Computed values

clean (2×2)-reconstructed AlN(000$\bar{1}$) with aluminum adatoms, reaction NH2N(CH3)2(g) → NH2* + N(CH3)2* (dissociative adsorption; NH2 goes to the N rest atom and N(CH3)2 to the Al adatom) at an adatom and the nearest rest atom (bare Al and bare N), 1.00 nm² simulation cell; r2SCAN+rVV10 (remark: a state may be no true minimum); length of the new N-N bond in the product 1.48 Å; length of the new N-Al bond in the product 1.78 Å